Calculated properties

Q: What does r2SCAN give for Al2Ga3P3Se3 (space group Pm)?
A: The directionally averaged hole effective mass (harmonic mean) is 0.737 mₑ, the Γ-point frequency of the computational cell's topmost phonon branch is 446.2 1/cm and the Ga5P3Se3–Al5P3Se3 mixing energy (Pmm2 endmembers as reference) is -3.558 meV per atom.

Task: estimate the WC result for Cs2AuH (space group R-3m).
Answer: directionally averaged hole effective mass (harmonic mean) 0.470 mₑ, GH 4.70 GPa, aggregate Young's modulus Y (VRH) 12.29 GPa, elastic stiffness constant C11 14.31 GPa and elastic stiffness constant C12 6.35 GPa

Task: estimate the HLE17 result for SrSnSb2O8 (space group C2/m) (remark: doubtful).
Answer: directionally averaged hole effective mass (harmonic mean) 3.459 mₑ

Task: estimate the r2SCAN result for Pb3STeSe (space group C2/m) (remark: doubtful).
Answer: directionally averaged hole effective mass (harmonic mean) 0.145 mₑ

Q: What does rSCAN give for RbKAu2C4 (space group I4/mmm)?
A: The directionally averaged hole effective mass (harmonic mean) is 0.703 mₑ.

Task: estimate the r²SCAN+D3(BJ)-ATM result for FrTl2NbSe2S2 (space group Fmm2).
Answer: directionally averaged hole effective mass (harmonic mean) 0.557 mₑ, Γ-point frequency of the computational cell's topmost phonon branch 437.5 1/cm and FrTl2NbS4–FrTl2NbSe4 mixing energy (I-42m endmembers as reference) -14.82 meV per atom

Task: estimate the LDA result for KSrSb (space group P63/mmc).
Answer: directionally averaged hole effective mass (harmonic mean) 0.131 mₑ

Q: What does r2SCAN give for RbNaTe (space group P4/nmm) (remark: doubtful)?
A: The directionally averaged hole effective mass (harmonic mean) is 1.092 mₑ.

Q: What does LDA give for TiGe3C4 (space group P3m1)?
A: The directionally averaged hole effective mass (harmonic mean) is 0.534 mₑ.

Task: estimate the r2SCAN result for Rb2K2Sr3CaP4 (space group Fmm2).
Answer: directionally averaged hole effective mass (harmonic mean) 0.981 mₑ

Task: estimate the PBEsol+D3 result for CsSnCl2Br (space group Cm).
Answer: directionally averaged hole effective mass (harmonic mean) 0.120 mₑ, GH 8.40 GPa, aggregate Young's modulus Y (VRH) 23.15 GPa, ν (Hill average) 0.378 and polycrystalline longitudinal sound velocity 3.306 km/s

Task: estimate the PBEsol result for ordered KBr0.25Cl0.75 (space group Imm2).
Answer: directionally averaged hole effective mass (harmonic mean) 1.863 mₑ, GH 3.68 GPa, aggregate Young's modulus Y (VRH) 10.11 GPa, Γ-point frequency of the computational cell's topmost phonon branch 154.9 1/cm, KCl–KBr mixing energy (P63/mmc endmembers as reference) 3.818 meV per atom and ν (Hill average) 0.374

Q: What does PBEsol give for BGa2As2Sb (space group P3m1)?
A: The directionally averaged hole effective mass (harmonic mean) is 0.126 mₑ, the GH is 52.24 GPa, the aggregate Young's modulus Y (VRH) is 128.1 GPa, the elastic stiffness constant C11 is 154.3 GPa and the elastic stiffness constant C12 is 41.82 GPa.

Q: What does r2SCAN give for Ga2Al3P3As2 (space group R3m)?
A: The directionally averaged hole effective mass (harmonic mean) is 0.271 mₑ.

Q: What does r2SCAN give for SrBe2As2 (space group I4/mmm)?
A: The directionally averaged hole effective mass (harmonic mean) is 0.214 mₑ.

Task: estimate the r2SCAN result for Mg2Zn2CdO5 (space group Cm).
Answer: directionally averaged hole effective mass (harmonic mean) 1.305 mₑ, Γ-point frequency of the computational cell's topmost phonon branch 587.4 1/cm and Mg2Zn3O5–Mg2Cd3O5 mixing energy (Imm2 endmembers as reference) 4.467 meV per atom

Q: What does r2SCAN give for Pb2SbAsO4I2 (space group Amm2) (remark: doubtful)?
A: The directionally averaged hole effective mass (harmonic mean) is 0.994 mₑ.

Q: What does PBEsol give for CuInBr4 (space group I-4) (remark: doubtful)?
A: The directionally averaged hole effective mass (harmonic mean) is 1.567 mₑ.

Task: estimate the LDA result for LiSrP (space group P4/nmm).
Answer: directionally averaged hole effective mass (harmonic mean) 0.264 mₑ, GH 36.74 GPa, aggregate Young's modulus Y (VRH) 89.58 GPa, elastic stiffness constant C11 111.5 GPa and elastic stiffness constant C12 21.04 GPa

Q: What does r²SCAN+D3(BJ) give for As4Se5 (space group P21/m)?
A: The directionally averaged hole effective mass (harmonic mean) is 0.905 mₑ, the GH is 8.46 GPa, the aggregate Young's modulus Y (VRH) is 21.28 GPa and the ν (Hill average) is 0.258.

Task: estimate the WC result for HfAuAl (space group F-43m) (remark: doubtful).
Answer: directionally averaged hole effective mass (harmonic mean) 1.086 mₑ

Q: What does GLLB-SC give for ordered PbSe1.5S0.5 (space group Pm)?
A: The directionally averaged hole effective mass (harmonic mean) is 0.369 mₑ.

Task: estimate the r²SCAN+rVV10 result for Cs2Mg3Zr2S8 (space group P-1) (remark: doubtful).
Answer: directionally averaged hole effective mass (harmonic mean) 1.998 mₑ

Q: What does PBEsol give for Sc3BiAs4O16 (space group P2)?
A: The directionally averaged hole effective mass (harmonic mean) is 1.451 mₑ, the GH is 50.03 GPa, the aggregate Young's modulus Y (VRH) is 134.6 GPa, the Γ-point frequency of the computational cell's topmost phonon branch is 821.7 1/cm, the BiAsO4–ScAsO4 mixing energy (Pbcn endmembers as reference) is 16.14 meV per atom and the ν (Hill average) is 0.345.

Task: estimate the r2SCAN result for RbBrF2 (space group P6_3/mmc).
Answer: directionally averaged hole effective mass (harmonic mean) 2.865 mₑ

Task: estimate the PBEsol result for barium metaniobate (space group Pbam) (remark: doubtful).
Answer: directionally averaged hole effective mass (harmonic mean) 1.825 mₑ

Task: estimate the PBEsol result for NbIrPb (space group F-43m) (remark: doubtful).
Answer: directionally averaged hole effective mass (harmonic mean) 0.701 mₑ

Task: estimate the MGGAC result for Cd2Mg2STeSe2 (space group Amm2).
Answer: directionally averaged hole effective mass (harmonic mean) 0.503 mₑ

Q: What does r2SCAN give for Ir2SbAsSe2 (space group P2_1)?
A: The directionally averaged hole effective mass (harmonic mean) is 0.434 mₑ, the Γ-point frequency of the computational cell's topmost phonon branch is 260.8 1/cm and the IrSbSe–IrAsSe mixing energy (P213 endmembers as reference) is 30.36 meV per atom.

Q: What does optB88-vdW give for Zn3InAlSe5S (space group R3)?
A: The directionally averaged hole effective mass (harmonic mean) is 0.540 mₑ and the Zn3InAlSe6–Zn3InAlS6 mixing energy (R3 endmembers as reference) is 0.891 meV per atom.

Q: What does HLE16 give for Cd3Zn2Se2Te3 (space group Imm2)?
A: The directionally averaged hole effective mass (harmonic mean) is 0.407 mₑ.

Q: What does TASK give for Cd2HgSTe2 (space group Imm2)?
A: The directionally averaged hole effective mass (harmonic mean) is 0.240 mₑ.